Simulation summary

| Formula | Space group | Theory | Result |
|---|---|---|---|
| CsCaP3O9 | Pnma | HSE06 hybrid DFT | calculated least direct gap 7.27 eV; calculated band gap with spin-orbit coupling 7.15 eV |
| KCd4As3 | R-3m | r2SCAN+rVV10 | mean Bader basin volume (K) 21.2 Å³; mean Bader basin volume (Cd) 22.7 Å³; mean Bader basin volume (As) 31.6 Å³ |
| AgSbF6 | P42/mcm | r2SCAN + SOC | valence spin splitting 0.00 meV; valence spin splitting coefficient α 0.00 eV Å; conduction spin splitting 0.00 meV; conduction spin splitting coefficient α 0.00 eV Å |
| (H3O)Na3(UO2)2(SeO3)4·H2O | P-1 | r2SCAN+rVV10 | nearest neighbours (H–O) 0.97 Å; nearest neighbours (Se–O) 1.65 Å; nearest neighbours (U–O) 1.79 Å; nearest neighbours (Na–O) 2.34 Å |
| Li8HfO6 | R-3 | HSE06 hybrid DFT | calculated band gap 7.1 eV |
| RuP3 | P-1 | r2SCAN meta-GGA | bulk modulus 170 GPa |
| UCo4B4 | P42/nmc | r2SCAN meta-GGA | states at the Fermi level 0.41 per eV per atom |
| PtC2N2H8Cl2 | P-1 | r2SCAN+rVV10 | cohesive energy with spin-orbit coupling 3.86 eV/atom |
| CuAsSe | Pbcn | r2SCAN meta-GGA | elastic constant (C44) 18.9 GPa; elastic constant (C55) 26.4 GPa; elastic constant (C66) 28.7 GPa |
| Zr6FeAg2 | P-62m | r2SCAN meta-GGA | volume 20 Å³/atom |
| CaYPtGa | Amm2 | r2SCAN meta-GGA | unscreened plasma energy of free electrons 3.36 eV; least unscreened plasma energy over polarisations 2.98 eV; lowest plasmon 12.77 eV; plasmonic quality −ε1/ε2 at 633 nm 0.73; sunlight absorbed by an opaque piece 39 %; daylight through a 10 nm film 37 % |
| Cs2AgCdCl5 | Cmc21 | r2SCAN meta-GGA | r2SCAN gap without the coupling 2.94 eV |